DFT results

(110)-oriented anatase-type ZrO2 surface, film thickness 4.3 Å by PW91 (remark: doubtful: it includes the strain energy of another functional's geometry) -> specific surface energy 1.7 J m-2; vs experimental value: ZrO2 (monoclinic, P21/c): mean surface energy = 2.9 J/m² (surface enthalpy, hydrated surface, averaged over facets, calorimetry on nanoparticles)
ordered Cd0.5Zn0.5O, (11-20) thin film, approximately 8 Å thick, indexed in the ordered unit cell, with Sn on the outermost Cd sites by PBEsol -> ionization energy 5.4 eV
monoclinic NdK3P2O8 in P2_1/m, neutral vacancy on the oxygen sublattice (V_O) (site 3 of 6), calculated in a cell of 28 atoms by PBEsol -> mean radial shift ⟨Δr⟩ of the defect's first neighbours (negative if inward) -0.189 Å, greatest distance moved by any host atom 0.189 Å
hexagonal Fe6ZrGe6 in P6/mmm by LDA -> calculated energy band gap 0.0 eV
MnP-type NiGe by PBE -> electronic density of states near the Fermi level (within about 0.2 eV) 0.273 states/eV per atom
Au3In2Sb in C2/m, (010) surface, 7.9 Å film by PBEsol -> mean nearest-neighbour distance 2.841 Å, film thickness (nucleus to nucleus) 5.858 Å, shortest interatomic contact 2.749 Å
(001)-oriented scheelite-type WPbO4 surface in I4_1/a, film thickness 11.9 Å by LDA (remark: doubtful: it includes the strain energy of another functional's geometry) -> specific surface energy 0.4 J m-2
monoclinic Cu2Ni5Co in Pm by LDA -> calculated energy band gap 0.0 eV
(100)-oriented tetragonal FeLiAs surface in P4/nmm, film thickness 5.7 Å by PBEsol (remark: doubtful: it includes the strain energy of another functional's geometry) -> specific surface energy 1.3 J m-2
(101)-oriented tetragonal NiCoSi4 surface in P4/mmm, film thickness 12.4 Å by PW91 -> E_vac − E_F 4.9 eV
orthorhombic MoWN in Imma by r2SCAN -> average volume per atom 12 Å^3/atom
Sr3ZrNb2O9 in P-3m1 by PBE -> D_calc 5.503 g/cm³, mean nearest-neighbour distance 2.205 Å, lattice parameter along the a axis 5.797 Å, unit-cell parameter c 7.090 Å, average distance d_avg from Nb to the 6 nearest atoms 2.028 Å, average distance d_avg from Zr to the 6 nearest atoms 2.091 Å
tetragonal Os2LuSi2 in I4/mmm by PBEsol -> electronic density of states near the Fermi level (within about 0.2 eV) 0.579 states/eV per atom
Li2Pd4ZnSn in R-3m by PBEsol -> lattice parameter along the a axis 4.315 Å, unit-cell parameter c 21.18 Å
rhombohedral Sb2Se3, neutral vacancy on the selenium sublattice (V_Se) (6-fold site), calculated in a cell of 35 atoms by vdW-DF-cx (remark: doubtful) -> net magnetic moment of the simulation cell (spin only) 0.002 μB
rhombohedral Cd4CsAs3 in R-3m by PBEsol -> electronic density of states near the Fermi level (within about 0.2 eV) 0.045 states/eV per atom
hexagonal VWS4 in P-6m2, neutral vanadium self-interstitial, calculated in a cell of 24 atoms by r2SCAN+D3(BJ) (remark: doubtful: the cells may differ in a second way, such as a distortion that only some of them made, so their differences needn't come from the stated change) -> greatest distance moved by any host atom 0.984 Å
rhombohedral NiTiSi4 in R-3m by SevenNet-l3i5 (machine-learned potential) -> lowest zone-center optical phonon frequency (negative if imaginary) 137.8 cm⁻¹
orthorhombic ordered TiSi0.75Ge0.25 in Fmmm, antimony-on-germanium substitution (Sb_Ge), 1 in every 4 substituted by WC -> electronic density of states near the Fermi level (within about 0.4 eV) 0.663 states/eV per atom
Sb2Se2Te in R3m, sheet, 1 layer by HSE06 -> calculated energy band gap 1.1 eV
(100)-oriented tetragonal CuYAs2 surface in P4/nmm, film thickness 3.9 Å by vdW-DF -> electronic density of states near the Fermi level (within about 0.2 eV) 0.248 states/eV per atom
(110)-oriented cubic CsO4Cl surface, film thickness 8.6 Å by PBE (remark: doubtful: the cell's symmetry or starting geometry may have kept it from a lower structure) -> electron affinity (EA) 1.8 eV
LaAl2Ge2 in P-3m1, Si substituting for Ge, 1 in 12 by PET-OMat-S (machine-learned potential) -> substitution energy 0.1 eV
Cu5Ni, (010) thin film, around 11 angstroms thick, outermost copper swapped out for iron by PBEsol -> electronic density of states near the Fermi level (within about 0.2 eV) 0.832 states/eV per atom, degree of spin polarisation around E_F -55.83 %, largest atomic spin magnetic moment 2.793 μB